Q: What does DFT-PBEsol give for rhombohedral LuNbC₂ [R-3m]?
A: The energy of formation is -0.62 eV per atom.

Q: What does DFT-PBEsol give for monoclinic Sr₅V₅Si₆ [Cm]?
A: The energy of formation is -0.08 eV per atom.